{"compound": "Ba3Ni2O5", "space_group": "Cmmm, orthorhombic", "method": "PBEsol", "energy of formation [eV/atom]": -1.92}
{"compound": "Hg2TeS", "space_group": "P4/mmm, tetragonal", "method": "revTPSS", "remark": "doubtful: it includes the strain energy of another functional's geometry", "energy of formation [eV/atom]": 0.05}